formula, system, theory, remark, thermodynamic transition level ε(+2/+1) relative to the valence band maximum of amorphous InGaZnO₄ [eV]
"near-interface oxygen vacancy in a-SiO₂/a-InGaZnO₄, structural model 2", "4.2 Å into the amorphous InGaZnO4 from interface 1, at a site bonded to 3 Ga", HISS, one site in one model; one charge is only metastable; the glass itself may hold the carrier; includes a wider rearrangement of the stack; not converged with the cell's size; a lower structure may be missing; the same calculation in HSE06 missed its lab check, 4.05